Computed values

We ran r²SCAN+SOC on the (112̄0) surface plane of ordered Ba₀.₅Sr₀.₅ZnSn (P3̄m1, no. 164) (thickness t = 6.9 Å) (remark: doubtful: it includes the strain energy of another functional's geometry) and found that its surface energy is 0.85 J/m².
We ran HSE06 on the (010) surface plane of ScBi₂S₄Cl (C2/m, no. 12) (thickness t = 5.9 Å) and found that its surface energy is 0.74 J/m².